Computed values

Within PET-MAD-S 1.6 (machine-learned potential), Ge4Si7C [P3m1, No. 156] is found to have an elastic stiffness coefficient c44 of 51.91 GPa, an isotropic Poisson ratio (VRH) of 0.245, an empirically predicted hardness HV of 8.297 GPa, an isotropic aggregate VP of 6.744 km s⁻¹, a transverse elastic wave velocity in the polycrystal of 3.917 km s⁻¹ and a ΘD (elastic) of 482.5 K.
Within PBEsol, AuBe5-type UNi5 (+3% biaxial strain in the (001) plane) is found to have a min. optical phonon freq. at Γ (imag. as negative) of 79.68 cm^-1.
Within PBEsol, Ba3N [Cmme, No. 67] is found to have a ΔHf of -0.28 eV per atom.
Within mBEEF, Ta8Co2AlGa [P422, No. 89] (-2% biaxial strain in the (001) plane) is found to have a density of electronic states g(E) within roughly 0.4 eV on either side of the Fermi level of 0.769 states/eV per atom.
Within LDA, CaAg2CuF8 [I-4, No. 82] is found to have a calculated band gap of 0.00 eV.
Cs2Ba2STe2 [C2/m, No. 12] was studied in HSE06, where its ΔHf equals -1.57 eV per atom.
zirconium(IV) molybdate [P-3m1, No. 164] (+1% uniaxial strain along [11-20]) was studied in rev-vdW-DF2 (remark: doubtful: the cells may differ in a second way, such as a distortion that only some of them made, so their differences needn't come from the stated change), where its calculated band gap equals 3.02 eV.
Within r²SCAN, Sc2Ge2Te7 [C2/m, No. 12] is found to have a mean atomic volume of 35.1 Å³ per atom.
Within r²SCAN, InGa6N7 [R3m, No. 160] (-1.5% uniaxial strain along [1-100], other dimensions held) is found to have an average nearest-neighbour interatomic distance of 1.948 Å, a minimum first-shell coordination distance d_min of Ga of 1.916 Å and a longest Ga bond length in the first coordination shell of 1.964 Å.
Within LDA, NbMo3Se7Te [P3m1] (+1% biaxial strain in the (0001) plane) (remark: doubtful: the average over energy may be far from the value at the Fermi level itself, and can even change the other way) is found to have a density of electronic states g(E) within roughly 0.4 eV on either side of the Fermi level of 0.255 states/eV per atom.
Within PBEsol, MgBeSi2As4 [I-4, No. 82] (-3% biaxial strain in the (001) plane) is found to have a CBM effective mass of 0.32 m₀.
Mn3Co2IrSi6 [C2/m] was studied in HSE12s, where its calculated band gap equals 0.00 eV.
Ba2Ge2AsP3 [C2, No. 5] (-0.8% uniaxial strain along [001]) was studied in HSE06, where its calculated band gap equals 1.07 eV.
Within r²SCAN, MnNi5Cu6 [Immm, No. 71] (remark: doubtful) is found to have a mean atomic volume of 11.2 Å³ per atom.
Within OFR2, CsHI2 [I4/mcm, No. 140] is found to have a mean atomic volume of 40.1 Å³ per atom.
Hg2CuTi-type Mn2CoGe (+2.4% uniaxial strain along [110]) was studied in PBEsol (remark: doubtful), where its density of electronic states g(E) within roughly 0.2 eV on either side of the Fermi level equals 0.811 states/eV per atom, its ⟨vF⟩ equals 1.242 10⁵ m/s, its spin polarization P close to the Fermi level equals 96.55 %, its largest local spin magnetic moment μ_spin equals 2.647 μB, its strain energy equals 4.830 meV/atom and its uniaxial stress (tension positive) equals 6.049 GPa.